DFT results

Ta5Ge3C (P63/mcm, no. 193) by r²SCAN => ΔH_f -0.47 eV per atom